Computed values

crystal; symmetry; case; functional; remark; result
Co3Ni3Cd2C2; P4mm, tetragonal; (110) in-plane biaxial strain of +0.5%; LDA; doubtful; "energy relative to the unstrained cell 0.695 meV/atom; mean in-plane stress, positive in tension 1.995 GPa"
Ba3TaTi2O9; P4/mmm, tetragonal; -4.5% axial strain along [100] at fixed cross-section; SevenNet-l3i5 (machine-learned potential); -; "energy relative to the unstrained cell 27.52 meV/atom; uniaxial stress, positive in tension -15.08 GPa"
HfPtS4; P2/m, monoclinic; (100) in-plane biaxial strain of -2%; PBE+D3(BJ); -; "energy relative to the unstrained cell 7.917 meV/atom; mean in-plane stress, positive in tension -3.120 GPa"
ordered Ta0.5Nb0.5WAs4; Cm, monoclinic; (100)-plane biaxial strain: -3%, cell clamped out of plane; PET-MAD-S 1.6 (machine-learned potential); -; "energy relative to the unstrained cell 28.46 meV/atom; mean in-plane stress, positive in tension -9.204 GPa"
WTi4C5; R-3m; +2.4% uniaxial strain along [0001]; PET-OMat-S (machine-learned potential); -; "energy relative to the unstrained cell 7.167 meV/atom; uniaxial stress, positive in tension 9.500 GPa"
ordered Sn0.75Si0.25; P-4m2, tetragonal; uniaxial [110] strain of -0.8%; GGA-PBEsol; -; "energy relative to the unstrained cell 0.291 meV/atom; uniaxial stress, positive in tension -0.396 GPa"
PtNi5; Pmmm, orthorhombic; uniaxial [001] strain of -2%; PET-OMat-S (machine-learned potential); -; "energy relative to the unstrained cell 3.452 meV/atom; uniaxial stress, positive in tension -4.972 GPa"
ordered Hg0.25Zn0.75S; P3m1, trigonal; (10-10) in-plane biaxial strain of -2%; GGA-PBEsol; -; "energy relative to the unstrained cell 6.616 meV/atom; mean in-plane stress, positive in tension -2.478 GPa"
BaMnPAs; I4/mmm; +1.6% biaxial strain in the (110) plane, other dimensions held; PET-OMat-S (machine-learned potential); -; "energy relative to the unstrained cell 5.857 meV/atom; mean in-plane stress, positive in tension 2.498 GPa"
ordered ZnS0.5Se0.5; P3m1, trigonal; uniaxial [11-20] strain of +1.5%; Stillinger-Weber (force field); -; "energy relative to the unstrained cell 1.231 meV/atom; uniaxial stress, positive in tension 1.248 GPa"
BaPbTi2O6; P4/mmm, tetragonal; (110)-plane biaxial strain: +2%, cell clamped out of plane; GGA-PBE; -; "energy relative to the unstrained cell 11.90 meV/atom; mean in-plane stress, positive in tension 7.286 GPa"
InGa2Al3P6; Cm; -0.8% uniaxial strain along [001]; SevenNet-l3i5 (machine-learned potential); -; "energy relative to the unstrained cell 0.300 meV/atom; uniaxial stress, positive in tension -0.552 GPa"
ordered Sn0.5Ge0.25Si0.25O2; Pmmm, orthorhombic; +4.5% [010]/[100] shear strain; BLYP; -; "energy relative to the unstrained cell 7.503 meV/atom; shear stress 4.629 GPa"
Sr2GaTaO6; Fm-3m; +3% biaxial strain in the (110) plane; GGA-PBEsol; -; "energy relative to the unstrained cell 21.19 meV/atom; mean in-plane stress, positive in tension 9.030 GPa"
TaVO5; Pmn21; -3% biaxial strain in the (100) plane; GGA-PBE; -; "energy relative to the unstrained cell 18.95 meV/atom; mean in-plane stress, positive in tension -8.182 GPa"
LiSi2N3; Cmc2_1, orthorhombic; +2.25% [100]/[001] shear strain; PBE+D3(BJ); -; "energy relative to the unstrained cell 1.605 meV/atom; shear stress 2.369 GPa"
SrPbRu2O6; I-42m, tetragonal; (110)-plane biaxial strain: +2%, cell clamped out of plane; MACE-MPA-0 (machine-learned potential); -; "energy relative to the unstrained cell 10.98 meV/atom; mean in-plane stress, positive in tension 6.598 GPa"
WTe2; -; sheet, -0.8% biaxial strain in its plane; Stillinger-Weber (force field); -; "energy relative to the unstrained cell 1.548 meV/atom; mean in-plane stress, positive in tension -0.854 N/m"
PbSiGe2; Pmm2, orthorhombic; uniaxial [100] strain of +4.5%; LAK; -; "energy relative to the unstrained cell 14.85 meV/atom; uniaxial stress, positive in tension 3.712 GPa"
titanium dioxide (anatase); -; (001) in-plane biaxial strain of +1.2%; Buckingham (force field); -; "energy relative to the unstrained cell 4.243 meV/atom; mean in-plane stress, positive in tension 4.915 GPa"
CoPd; Pm, monoclinic; +4.5% [001]/[010] shear strain; PET-OMat-S (machine-learned potential); -; "energy relative to the unstrained cell 4.609 meV/atom; shear stress 2.432 GPa"
ordered Sn2.25Si0.75O4; C222, orthorhombic; (001) in-plane biaxial strain of +3%; PET-MAD-S 1.6 (machine-learned potential); -; "energy relative to the unstrained cell 12.19 meV/atom; mean in-plane stress, positive in tension 4.321 GPa"
GaAlSbBi; P3m1, trigonal; (0001)-plane biaxial strain: +1.5%, cell clamped out of plane; WC; -; "energy relative to the unstrained cell 4.581 meV/atom; mean in-plane stress, positive in tension 1.652 GPa"
NbMoN2; P6_3/mmc, hexagonal; (0001) in-plane biaxial strain of -3%; PET-OMAD-S (machine-learned potential); -; "energy relative to the unstrained cell 40.04 meV/atom; mean in-plane stress, positive in tension -22.63 GPa"